amorphous 2:1:1 indium-gallium-zinc oxide, O atom (of a hydroxyl; neighbours Ga at 2.12 Å (which has 6 O), In at 2.18 Å (6 O), In at 2.33 Å (6 O); H at 0.978 Å; 0.98 Å from the defect) at interstitial H (charge +1; as a hydroxyl; nearest metals In at 2.6 Å, In at 2.8 Å, Ga at 2.8 Å, In at 2.9 Å and Ga at 3.1 Å) by LAK on r2SCAN geometries (remark: such values missed their lab check; a learned potential made the glass) -> ¹⁷O quadrupole coupling C_Q (eQV_zz/h) -5.69 MHz, electric field gradient asymmetry parameter 0.45
amorphous In-Ga-Zn oxide (In:Ga:Zn = 1:3:2), O atom (bonded to 3 Ga and 1 Zn at 1.85 to 2.34 Å), defect-free, quenched sample 1 by LAK on r2SCAN geometries (remark: such values missed their lab check; a learned potential made the glass) -> ¹⁷O quadrupole coupling C_Q (eQV_zz/h) -3.72 MHz
amorphous InGaZnO4 of low density (4.75 g/cm³), O atom (of a hydroxyl; neighbours Zn at 2.02 Å (which has 4 O), Zn at 2.16 Å (5 O), In at 2.31 Å (3 O); H at 0.966 Å; 0.97 Å from the defect) at interstitial H (charge -1; as a hydroxyl; nearest metals Zn at 2.6 Å, Zn at 2.6 Å, In at 2.7 Å, Ga at 2.8 Å and Ga at 3.1 Å) by LAK on r2SCAN geometries (remark: such values missed their lab check; a learned potential made the glass; metals trap two of the electrons, and in HSE06 such forms are almost never as stable as charge +1) -> ¹⁷O quadrupole coupling C_Q (eQV_zz/h) -6.88 MHz, electric field gradient asymmetry parameter 0.66
amorphous 3:1:2 indium-gallium-zinc oxide, O atom (bonded to 2 In and 2 Zn; 3.24 Å from the defect) at an O vacancy (charge +2; the missing O was bonded to 3 In and 1 Ga; nearest metals Ga at 2.2 Å, In at 2.3 Å, In at 2.4 Å, In at 2.5 Å and Zn at 3.2 Å) by HSE06 on r2SCAN geometries (remark: such values missed their lab check; a learned potential made the glass) -> ¹⁷O quadrupole coupling C_Q (eQV_zz/h) 2.34 MHz
amorphous ternary oxide containing indium and gallium in a mole ratio of 1 to 5, O atom (bonded to 3 Ga; 2.62 Å from the defect) at an O vacancy holding two H (charge 0; as two H on metals; the missing O was bonded to 3 Ga; nearest metals Ga at 2.0 Å, Ga at 2.0 Å, Ga at 2.5 Å, Ga at 3.2 Å and Ga at 3.6 Å) by HSE06 on r2SCAN geometries (remark: such values missed their lab check; a learned potential made the glass; the sign means little, as η is near 1) -> ¹⁷O quadrupole coupling C_Q (eQV_zz/h) 3.94 MHz
amorphous In2O3, O atom (bonded to 4 In at 2.07 to 2.31 Å), defect-free, quenched sample 2 by HSE06 on r2SCAN geometries (remark: such values missed their lab check; a learned potential made the glass) -> ¹⁷O quadrupole coupling C_Q (eQV_zz/h) -3.01 MHz
amorphous ternary oxide containing indium and gallium in a mole ratio of 2 to 1, O atom (bonded to 3 In at 1.99 to 2.08 Å), non-defective cell, melt-quench realization 1 by r2SCAN with semicore states (remark: such values missed their lab check; a learned potential made the glass) -> ¹⁷O quadrupole coupling C_Q (eQV_zz/h) 5.07 MHz
amorphous In-Ga-Zn oxide (In:Ga:Zn = 5:1:6), O atom (bonded to 2 In, 1 Ga and 1 Zn; 2.85 Å from the defect) at an O vacancy holding one H (charge -1; as H on metal; the missing O was bonded to 1 In and 3 Zn; nearest metals Zn at 1.6 Å, Zn at 1.8 Å, In at 2.0 Å, Zn at 2.2 Å and Zn at 3.1 Å) by r2SCAN meta-GGA (remark: such values missed their lab check; a learned potential made the glass; it may ionize in a larger cell; metals trap two of the electrons, and in HSE06 such forms are almost never as stable as charge +1) -> ¹⁷O quadrupole coupling C_Q (eQV_zz/h) 1.67 MHz, electric field gradient asymmetry parameter 0.86
amorphous 4:2:3 indium-gallium-zinc oxide, O atom (bonded to 1 In, 2 Ga and 1 Zn at 1.86 to 2.17 Å), non-defective cell, melt-quench realization 1 by LAK on r2SCAN geometries (remark: such values missed their lab check; a learned potential made the glass) -> ¹⁷O quadrupole coupling C_Q (eQV_zz/h) 2.85 MHz
amorphous 1:1:4 indium-gallium-zinc oxide, O atom (bonded to 2 In, 1 Ga and 1 Zn at 1.90 to 2.36 Å), non-defective cell, melt-quench realization 4 by LAK on r2SCAN geometries (remark: such values missed their lab check; a learned potential made the glass) -> ¹⁷O quadrupole coupling C_Q (eQV_zz/h) -2.86 MHz
amorphous Ga2O3, O atom (bonded to 3 Ga; 3.06 Å from the defect) at an O vacancy (charge 0; the missing O was bonded to 3 Ga; nearest metals Ga at 1.1 Å, Ga at 1.7 Å, Ga at 2.6 Å, Ga at 3.1 Å and Ga at 3.5 Å) by r2SCAN meta-GGA (remark: such values missed their lab check; a learned potential made the glass) -> ¹⁷O quadrupole coupling C_Q (eQV_zz/h) 5.75 MHz, electric field gradient asymmetry parameter 0.24
amorphous In-Ga-Zn oxide (In:Ga:Zn = 1:3:6), O atom (bonded to 1 Ga and 2 Zn; 3.97 Å from the defect) at interstitial H (charge -1; as H on metal; nearest metals Ga at 1.6 Å, Zn at 2.0 Å, Zn at 2.1 Å, Zn at 3.2 Å and Zn at 3.3 Å) by r2SCAN meta-GGA (remark: such values missed their lab check; a learned potential made the glass; usually not the lowest form at this charge) -> ¹⁷O quadrupole coupling C_Q (eQV_zz/h) 4.97 MHz, electric field gradient asymmetry parameter 0.17